First-principles data

* TiB (space group Pnma), (100) surface, ending in Ti over B: DFT-r2SCAN outward relaxation of surface Ti atoms relative to the slab center -0.17 angstrom
* rhodium tin sulfide (RhSnS) (space group #14), point defect Br_S: r²SCAN with HSE06 band edges (remark: further charges may be stable) charge-state transition level (0/+1) referenced to the VBM 0.34 eV, charge-state transition level (0/+1) under the CBM 0.21 eV
* MgMoO₄·H₂O (space group #2), point defect Li_Mg: r²SCAN with HSE06 band edges charge-state transition level (-1/0) referenced to the VBM 1.97 eV, charge-state transition level (-1/0) under the CBM 3.72 eV
* RbVF₄·2H₂O (101̄) surface (space group #15), terminated by H over FHO: r²SCAN+U calculated energy gap at the surface 1.84 eV
* intermetallic Nd₂Zn₅Sn (100) surface (space group #63), terminated by Nd₂Zn₅Sn over Nd₂Zn₅Sn: DFT-r2SCAN outward relaxation of surface Sn atoms relative to the slab center 0.05 angstrom
* B-Ta₂O₅, point defect Fᵢ: DD-RSH-CAM charge-state transition level (+2/+3) referenced to the VBM 1.70 eV, charge-state transition level (+2/+3) under the CBM 4.01 eV, charge-state transition level (+1/+2) referenced to the VBM 2.67 eV, charge-state transition level (+1/+2) under the CBM 3.04 eV, charge-state transition level (-1/+1) referenced to the VBM 2.72 eV, charge-state transition level (-1/+1) under the CBM 2.99 eV
* nickel oxide (NiO₂) (space group #186): DFT-HSE06 calculated band gap of the monolayer 3.24 eV
* monoclinic ZrO₂, N_O-Y_Zr pair: DFT-HSE06 defect magnetic moment μ in the q = +4 state 0 μB, defect magnetic moment μ in the q = +3 state 1 μB, defect magnetic moment μ in the q = +1 state 1 μB, defect magnetic moment μ in the q = -2 state 0 μB
* wurtzstannite Cu₂ZnGeS₄, point defect Cu_Zn, defect formation energy minimized over growth conditions: r²SCAN with HSE06 band edges E_form at the VBM (q = 0) 0.75 eV, E_form at the VBM (q = -1) 0.86 eV
* MgSc₂S₄ thiospinel (111) surface, terminated by a half-occupied layer of Sc over Mg, from the bulk band edges: DFT-r2SCAN E_vac − E_CBM 3.55 eV
* zircon-type YVO₄, point defect N_O: DFT-HSE06 photoluminescence linewidth at 300 K for recombination of a conduction-band electron with the defect in charge state 0 0.72 eV
* MoTeO6 (space group R-3), Co on Mo's site: r²SCAN with HSE06 band edges (remark: further charges may be stable) emission linewidth at 300 K for hole capture by the -2 charge state 0.43 eV
* lithium tantalum niobium oxide (Li₂TaNbO₆) (space group #146), interstitial Li diffusion, ion charge: 1, path: the easiest: HSE06 on a learned potential's paths E_mig 0.72 eV
* θ-Al2O3 (space group C2/m), Hf on Al's site: PBE0 charge-state transition level (0/+1) referenced to the VBM 6.05 eV, charge-state transition level (-1/0) referenced to the VBM 6.21 eV
* 4H-SiC (space group P63mc), P on C's site next to interstitial C: DFT-HSE06 binding energy of the complex (energy released on pairing) for Fermi energy at mid-gap 0.10 eV, binding energy of the complex (energy released on pairing) for Fermi energy at the conduction band edge 1.01 eV
* X1 phase Y₂SiO₅, point defect Oᵢ, defect formation energy minimized over growth conditions: r²SCAN with HSE06 band edges (remark: further charges may be stable) E_form at the VBM (q = +2) 0.89 eV, E_form at the VBM (q = +1) 1.34 eV, E_form at the VBM (q = 0) 2.40 eV, E_form at the VBM (q = -1) 5.32 eV, E_form at the VBM (q = -2) 8.24 eV